Simulation summary

Crystal  Space group  System  Method  Remark  Result  observed
orthorhombic NbWMo<sub>2</sub>S<sub>8</sub>  Pmm2, No. 25  (010)-plane biaxial strain: -1%  r2SCAN+D3(BJ)  -  longest S–neighbour distance in the first coordination sphere 2.449 Å; lattice strain perpendicular to the (010) planes 0.325 %  -
1T-HfSe2  P-3m1  +1% biaxial strain in the (0001) plane  MACE-MPA-0+D3(BJ) (machine-learned potential)  -  minimum optical phonon frequency ω<sub>min</sub> at the Γ point (imaginary modes negative) 117.4 cm-1  -
Sc2InGaO6  R3  +1.5% biaxial strain in the (0001) plane  DFT-PBEsol  -  strain energy 5.260 meV atom⁻¹; mean in-plane stress (negative in compression) 5.113 GPa  -
trigonal ordered WS<sub>1.5</sub>Se<sub>0.5</sub>  P-3m1, No. 164  ordered, space group P-3m1, 5% unlike pairs  PET-MAD-S 1.6 (machine-learned potential)  doubtful: it includes the strain energy of another functional's geometry  formation energy from the elements -0.84 eV/atom  -
PdCo3  R-3m  -2.25% biaxial strain in the (0001) plane  PET-OMat-S (machine-learned potential)  -  cell volume per atom 11.8 Å3/atom  -
monoclinic Ti<sub>2</sub>TaNb<sub>3</sub>N<sub>6</sub>  Cm, No. 8  (100)-plane biaxial strain: +2.4%  DFT-PBE  -  longest Ta–neighbour distance in the first coordination sphere 2.253 Å; lattice strain perpendicular to the (100) planes -0.998 %  -
tetragonal FePdCo<sub>2</sub>  I4/mmm, No. 139  (001)-plane biaxial strain: +1.2%  CHGNet 0.3.0 (machine-learned potential)  -  cell volume per atom 12.4 Å3/atom  -
hexagonal La<sub>4</sub>Sb<sub>2</sub>O<sub>3</sub>  P-6m2, No. 187  -  DFT-PBE  -  cell volume per atom 25.3 Å3/atom  -
orthorhombic Cu<sub>6</sub>SbAsSe<sub>8</sub>  Amm2, No. 38  (001)-plane biaxial strain: +0.75%  DFT-r2SCAN  -  longest As–neighbour distance in the first coordination sphere 2.488 Å; lattice strain perpendicular to the (001) planes -0.963 %  -
alpha-elemental boron  R-3m, No. 166  -  DFT-PBEsol  -  static k value 9.7  B (β-rhombohedral, R-3m): static permittivity = 11.55 (DC)
ordered InTe0.25S0.25Se0.5  -  2D slab  HSE06@PBE  doubtful  ionization energy 6.19 eV  -
rhombohedral Ta<sub>2</sub>Zr<sub>3</sub>Al  R32, No. 155  in the unit cell of Hf<sub>2</sub>Zr<sub>3</sub>Al  DFT-PBEsol  -  average nearest-neighbor distance 3.056 Å; mean distance between the tantalum site and the 12 closest atoms 3.100 Å  -
TiSiO4  P21  on the lattice of SiGeO4  B3LYP  -  calculated E<sub>g</sub> 6.29 eV  -
hexagonal LaPt<sub>5</sub>  P6/mmm, No. 191  [1-100]–[11-20] shear strain: +5.4%  DFT-r2SCAN  doubtful  near-Fermi-level density of states (DOS, window half-width ≈ 0.2 eV) 0.688 states/eV per atom  -
hexagonal ordered Si<sub>0.5</sub>Sn<sub>0.5</sub>  P6<sub>3</sub>mc, No. 186  -  GFN1-xTB (tight binding)  -  cell volume per atom 27.5 Å3/atom  -
rhombohedral Hf<sub>2</sub>Ta<sub>3</sub>C<sub>5</sub>  R-3m, No. 166  under uniaxial strain of +1% in the [1-100] direction, other dimensions fixed  PET-OMat-S (machine-learned potential)  -  strain energy 1.839 meV atom⁻¹; uniaxial stress (+ tensile, − compressive) 4.979 GPa  -